Calculations on the aqueous cleavage of the Sn-O bond of Sn(CH3)2(OH)-OSn(OH)2CH3 (a cluster model of a tin-oxo resist) by H2O2 (keeping its O-O bond) (3 further explicit waters, etchant at 1 mol/L, a path on which the metal first binds the new group) with ωB97M-V/SMD//B3LYP-D4 (remark: this method missed its lab check; includes the metal's uptake of water; the metal may hold too few waters; forms with a further bridge, which can be much lower, were left out) yield a ΔE_elec of the reactant complex vs. separated reactants of -75.5 kJ mol⁻¹, an electronic energy of the first transition state (Sn–O bond formation with hydrogen transfer) with respect to the isolated reactants of -45.2 kJ mol⁻¹, an electronic energy of the intermediate (bond intact, new non-water ligand on the metal) relative to separated reactants of -80.5 kJ mol⁻¹ and a product complex (PC) electronic energy relative to infinitely separated reactants of -60.6 kJ mol⁻¹.